Calculated properties

B2 GaRu, (001) biaxial strain, ε_∥ = +1.5%, ε_⊥ = 0
functional: r2SCAN
average nearest-neighbor distance ⟨d_NN⟩: 2.624 Å
minimum first-shell distance around Ga: 2.624 Å
maximum first-shell bond length around gallium: 2.624 Å